At the HSE level, hexagonal AuGa3Ge2Mg3 in P-62m, no. 189 shows a DOS within ~0.2 eV of EF of 0.226 states/eV per atom.

At the r²SCAN level, tetragonal AgBaSi3 in I4mm, no. 107 shows a ΔHf of -0.2 eV per atom.